DFT results

Compound	System	Method	Remark	C 1s BE (vs. E_vac of the adsorbate-free surface, one-point calibration to experiment) [eV]
α-cristobalite SiO₂(101) slab with single (Q3) silanols at a coverage of 4.9 nm⁻²	C atom (in C5H9N2, which has no bond to the surface; bonded to H and 2 N) of reacted 1,3-dimethylimidazol-2-ylidene (turned into C5H9N2 (with H from the slab, with no bond to the surface)), adsorbate coverage of 0.61 per nm²	r²SCAN ΔSCF on r²SCAN+rVV10 geometries	its lab check passed, but had no case like this; other products may be lower	292.99